Calculated properties

monoclinic HfO2 [P21/c], Re on Hf's site, net spin 3 μB at charge -2 and 2 μB at charge -3, in a metastable form at charge -3
functional: DFT-HSE06
remark: one charge is never the lowest (negative U); the spin is unsure
(2-/3-) triple acceptor level above the valence band: 5.54 eV
(2-/3-) triple acceptor level below the conduction band: 0.18 eV

non-crystalline In–Ga–Zn oxide with [In]:[Ga]:[Zn] = 1:3:2, Ga atom (bonded to 5 O at 1.88 to 2.04 Å), defect-free, melt-quenched sample 7
functional: DFT-r2SCAN
remark: such values missed their lab check; a learned potential made the glass
nuclear quadrupole coupling constant C_Q of ⁷¹Ga: -18.2 MHz
asymmetry ηQ of the quadrupole coupling tensor: 0.20

GaAs(110) with one OH on each surface Ga atom and one H on each surface As atom, Mo atom (in ClMoO2; bonded to 2 O and Cl, and to O of the surface) of the adsorbed product of the step O-H* + MoO2Cl2 → O-MoO2Cl* + HCl, surface coverage 0.74 nm⁻²
functional: HSE06 ΔSCF on r2SCAN+rVV10 geometries
remark: its lab check passed, but had no case like this; the surface is metastable, as it has a lower form; its calibration, in a metal, may not carry over; the product may have lower forms; less sure, as electrons probably drifted into a level that the hole pulls down; functionals disagree widely; less sure for a transition metal in a compound
Mo 3d5/2 BE (vs. E_vac of the adsorbate-free surface, one-point calibration to experiment): 237.61 eV

clean, 2×1-reconstructed (001) face of silicon, band of the symmetric Si-H stretch of SiH2 bonded to C and Ge (one mode per cell) at the reacting site after the step SiH3CH3(g) → SiH2CH3* + H* (at neighbouring atoms of two dimers in one row (bare Si and bare Ge)), cell covering 2.4 square nanometres
functional: DFT-PBEsol
remark: the product may have lower forms
bond length averaged over the stretching bonds: 1.499 Å

unimolecular decomposition of TaFCl₃(g) to TaCl₃(g) and F(g)
functional: r2SCAN-D4//ωB97X-D3(BJ)
remark: not checked against measurements; a ground state's spin is unsure
0 K bond dissociation energy: 5.96 eV

CH* dissociation to C* and H* on the Ni/Si termination of NiSi(111)
functional: harmonic transition-state theory on optB88-vdW//rev-vdW-DF2
remark: the same calculation in rev-vdW-DF2 missed its lab check on barriers; the surface itself rearranges
300 °C reverse rate constant per site at unit coverages, log10(k/s⁻¹): 1.8

an O vacancy with added 2 H near the interface of amorphous Al2O3 on amorphous InGaZn4O7, 5.2 Å into the amorphous Al2O3 from interface 1
functional: HISS
remark: one site in one model; one charge is only metastable; includes a wider rearrangement of the stack; the same calculation in HSE06 missed its lab check
trap energy ET − EV for the +2/+1 transition, with respect to the a-InGaZn₄O₇ valence band: 7.36 eV
trap energy ET − EV for the +2/0 transition, with respect to the a-InGaZn₄O₇ valence band: 4.07 eV

NH₂- and NH-covered beta-phase Si₃N₄(0001) (6.0 and 6.0 per nm², respectively), N atom (in F5H5HfN3W; bonded to W and Hf; accepting an H bond from N) of the adsorbed product of the step Hf-N-H* + WF6 → Hf-N-WF5* + HF (earlier: HfCl4 binds at N-H and loses Cl as HCl, then NH3 replaces the grafted group's Cl with NH2, releasing HCl (three times)), surface coverage 0.67 nm⁻²
functional: r2SCAN+rVV10
remark: the product may have lower forms
N-W bond distance: 1.75 Å
N-Hf bond distance: 2.19 Å
acceptor···H separation in the H bond accepted from N–H: 1.90 Å
vertical distance above the highest heavy atom of the adsorbate-free surface: 1.1 Å

B_Ir in the first atomic plane of stepped Ir(211), optimized geometry has B off its nominal site
functional: rev-vdW-DF2
remark: this method missed its lab check on pure metals
E_form(B_Ir) with respect to BH₃(g) − 3/2 H₂(g) and solid Ir: -1.44 eV
seg. energy (ref. like site at depth 4.6 Å, negative favors this site): -2.09 eV

amorphous silicon oxycarbide with 9% C and no H (modelled as Si42C10O64), one CH4 molecule, at one cell's bottleneck, in a ring of 9 Si and 9 O atoms, centred 2.44 Å from the nearest atom of the undisturbed glass, closest contact H to O 2.21 Å, at the transition state
functional: r2SCAN+rVV10
remark: the glass is a bond-switching model
rigid-host harmonic ω_max of the guest: 3230 1/cm
2nd highest harmonic vibrational wavenumber of the guest in the rigid glass: 3190 1/cm
3rd highest guest harmonic frequency in the frozen-host approximation: 3180 1/cm
4th highest harmonic frequency of the guest (host atoms fixed): 3060 1/cm
5th highest harmonic frequency of the guest (host atoms fixed): 1570 1/cm
6th highest harmonic frequency of the guest (host atoms fixed): 1560 1/cm

formation of Mo(NH₂)Br* and HBr* from Mo(NH₂)Br₂* and H* on the (001) facet of β-Mo₂N terminated by both molybdenum and nitrogen
functional: harmonic transition-state theory on rev-vdW-DF2
remark: this method missed its lab check on barriers; the program warned about an electronic state; close to its periodic image, so may depend on the cell's size; no saddle, and the path may rise further
300 °C reverse rate constant per site at unit coverages, log10(k/s⁻¹): 7.4

ML SnSe (structure type: SnS), ε_armchair = -2%, zigzag axis fixed, relaxed from a polar configuration
functional: PBEsol with spin-orbit coupling
remark: not checked against measurements; it has no polar well
valence band maximum with respect to the top-side vacuum level, at 0.84 of the Γ→Y distance: -3.975 eV
conduction band minimum relative to the vacuum above (at 0.84 of the way from Γ to X): -3.580 eV

OH/4H-SiC(0001) (1 ML, Si on-top sites), band of the bend of OH bonded to Si (the higher in wavenumber of 2 such; one mode per cell), cell covering 1.0 square nanometres
functional: rev-vdW-DF2
remark: an idealized termination
harmonic frequency: 1056 1/cm

AlZr [Cmcm, no. 63], Zr self-interstitial (Zrᵢ), forcing a single Al atom off its regular site
functional: PBEsol + defect scattering theory
remark: not checked against measurements; less reliable, as a host atom has left its site; may depend on the cell's size; another form may be the real one
Δρ0,avg/c in the dilute limit: 62.2 μΩ cm per at.%

one Fe atom on free-standing monolayer 1T-TiS2 with one S vacancy in the upper face
functional: RPBE on r2SCAN+rVV10 geometries
remark: not checked against measurements
penetration barrier from above, relative to the landing site: 1.20 eV
bottom-to-top penetration barrier (Eb) from the as-landed adsorbed state: 1.73 eV

amorphous Al₂O₃ surface with an OH density of 7.2 nm⁻², reaction O-[C4H12NSi]* + Mo(NtBu)2(NMe2)2 → O-Mo(NtBu)2(NMe2)* + [C4H12NSi]NMe2 (Mo(NtBu)2(NMe2)2 = bis(tert-butylimido)bis(dimethylamido)molybdenum) at a full inhibitor layer of bis(dimethylamino)dimethylsilane (bound by SiMe2(NMe2)2 + H* → SiC4H12N* + C2H7N; 1.8 per nm²), cell footprint 1.11 nm²
functional: rev-vdW-DF2//r2SCAN+rVV10
remark: not checked against measurements; one patch of a glass that a learned potential made; the separated products may be too high; the slab has a lower form
reaction energy from the separated reactants to the separated products: 0.42 eV

extra hydrogen atom in an interstitial position near the (001) Si/SiO₂ boundary (atomistic model 3), amorphous SiO₂ layer, 5.6 Å away from interface 1, bonded to 1 oxygen when the charge is +1 and to 1 silicon when it is -1
functional: DFT-r2SCAN
remark: one site in one model; shallow levels aren't counted; its depth differs with its charge
most stable defect charge state with the Fermi energy at the top of the silicon valence band: 1 e
equilibrium defect charge for the Fermi level at EC of Si: -1 e

clean Si(001)-2×1, reaction BH3(g) → BH2* + H* (dissociative adsorption; BH2 goes to the Sb atom and H to the Si atom) at the two atoms of one dimer (bare Si and bare Sb), 2.36 nm² cell
functional: rev-vdW-DF2//r2SCAN+rVV10
remark: r2SCAN+rVV10 missed its lab check on barriers; a higher saddle may lie on the way; the adsorbed state is at another site
activation energy from the adsorbed state: 1.40 eV

CH₃CH(CH₃)NCCH₃ on the Al/Ni-terminated (110) surface of NiAl
functional: rev-vdW-DF2
remark: this method missed its lab check
formation energy relative to CH₄(g), NH₃(g) and H₂(g): 3.67 eV

Si₃₂C₁₆O₄₈H₃₂ supercell representing OSG (SiCOH) with one CH₂ bridge per three oxygen bridges, reaction Si-C + HCl → Si-Cl + H-C of one molecule with one Si-C bond, averaged over 3 representative bonds
functional: r2SCAN+rVV10
remark: this method missed its lab check on reaction energies; the glass is a bond-switching model
reaction energy ΔE referenced to the isolated molecule and the bare glass, negative if favorable: 0.21 eV

wurtzite Al₀.₇₅Y₀.₂₅N(0001) film sandwiched between Si-terminated NiSi₂(111) electrodes under short-circuit conditions, 8 cation planes thick, ordered alloy with zigzag chains of the rarer cation, fluorite-type NiSi2 strained to fit the film, abrupt single-domain model
functional: LDA on r2SCAN+rVV10 geometries
remark: not checked against measurements
electric field in the film perpendicular to the interfaces (positive in the polarisation direction): -1.8 MV/cm

silicon-doped HfO₂, monoclinic P21/c polymorph, 6.25% cation-site doping, coherent with the (001) plane of the polar phase at -1% biaxial strain, in its own most stable orientation, one SQS supercell (Hf₃₀Si₂O₆₄)
functional: DFT (LDA)
remark: not checked against measurements; the monoclinic phase is strongly distorted
film energy relative to the polar orthorhombic phase (Pca2_1) film: -20.1 meV per formula unit

α-AlF₃(011̄2) carrying one AlF₃ adspecies, ligand transfer F* + TiCl4 → Cl* + TiFCl3, which hands Cl to the added Al atom (originally bonded to 5 F), simulation cell with a 1.92 nm² cross-section parallel to the surface
functional: r2SCAN+rVV10
ZPE correction to the activation energy from the adsorbed state: -0.03 eV
zero-point energy correction to the transition-state energy, relative to the separated reactants: 0.00 eV
ZPE correction to the adsorption energy before reaction: 0.04 eV
difference in zero-point vibrational energy between the separated products and the separated reactants: -0.01 eV

the reaction Al(CH3)3* + Ti(CH3)Cl3* → Al(CH3)3Cl* + Ti(CH3)Cl2* on Al-terminated γ-TiAl(110)
functional: rev-vdW-DF2
remark: this method missed its lab check; close to its periodic image, so may depend on the cell's size; only an estimate, as no saddle converged; further bonds break past the saddle
Ea relative to separately adsorbed reactants: 1.26 eV

gaseous HfCl3(O2CH), name: trichloro(formato)hafnium
functional: ωB97M-V//ωB97X-D3(BJ)
cation relaxation energy (E_relaxed − E_neutral geometry): -0.94 eV
ΔE_relax (anion, neutral geometry → anion geometry): -0.48 eV

gas-phase ion-pair formation e⁻ + Mo(EtCp)H2 → MoH2⁺ (rearranged) + EtCp⁻ + e⁻
functional: PBE0-D3(BJ)//ωB97X-D3(BJ)
remark: not checked against measurements
thermochemical threshold Eth(0 K): 8.86 eV

non-crystalline In–Ga–Zn oxide with [In]:[Ga]:[Zn] = 2:1:1, Ga atom (bonded to 4 O; to 5 O without the defect; 2.18 Å from the defect) at an O vacancy (charge +2; the missing O was bonded to 1 In, 2 Ga and 1 Zn; nearest metals Ga at 2.1 Å, Ga at 2.2 Å, In at 2.7 Å, Ga at 3.0 Å and Zn at 3.1 Å)
functional: HSE06 on r2SCAN geometries
remark: such values missed their lab check; a learned potential made the glass; includes a lasting rearrangement of the glass
nuclear quadrupole coupling constant C_Q of ⁷¹Ga: 34.2 MHz

NbBe3 [R-3m], r2SCAN structure
functional: PBEsol + Boltzmann transport with a constant mean free path
remark: the same calculation in r2SCAN missed its lab check
ordinary low-field Hall coefficient RH for B ∥ a at 295 K (negative for electrons): -5.21 ×10⁻¹⁰ m³/C
initial slope dρ_H/dB of the ordinary Hall resistivity at 295 K for B ∥ c (negative if electron-like): -3.31 ×10⁻¹⁰ m³/C
ordinary ⟨RH⟩ (295 K, B → 0, orientation average): -4.58 ×10⁻¹⁰ m³/C

Al substituting for Ni at the coincidence interface of NiAl(110) with two sheets of graphene, one antisite atom per 1.04 nm², matched at 9:20 surface cells, rotated by 30°, graphene strained by 0.8% and -1.2%
functional: RPBE+D4
remark: the same calculation in r2SCAN missed its lab check; an idealized interface, with no sites tried inside the graphene
change in work of separation per antisite atom from the Rice–Wang model, antisite on the NiAl fracture surface, negative for embrittlement: 0.02 eV

Cu substituting for Al at the metastable form of the coincidence interface of RuAl(110) with O-terminated α-quartz SiO2(0001), one solute atom per 1.26 nm², matched at 10:6 surface cells, rotated by 0°, SiO2 strained by 1.1% and -1%
functional: RPBE
remark: the same calculation in r2SCAN missed its lab check; an idealized interface, with no sites tried inside the SiO2; the partner has distorted; the clean interface may be only metastable; the host has moments that may be an artifact; the interface was relaxed in a higher electronic state; the conductor would break within itself first; the fracture surfaces are metastable; the bare oxygen-rich face may have a lower form
solute-induced change in the work of separation per solute atom in the Rice-Wang model, solute on the RuAl side after fracture (negative = embrittling): -0.52 eV

amorphous indium zinc oxide with an atomic In:Zn ratio of 1:3, In atom (bonded to 6 O; 3.59 Å from the defect) at interstitial H (charge -1; as H on metal; nearest metals Zn at 1.6 Å, Zn at 1.8 Å, In at 2.2 Å, Zn at 2.6 Å and Zn at 3.4 Å)
functional: LAK on r2SCAN geometries
remark: such values missed their lab check, which had only other elements; a learned potential made the glass; usually not the lowest form at this charge; includes a lasting rearrangement of the glass
nuclear quadrupole interaction constant C_Q(¹¹⁵In): 124 MHz

gaseous AlCl2
functional: ωB97X-D3(BJ)
dipole moment: 1.52 D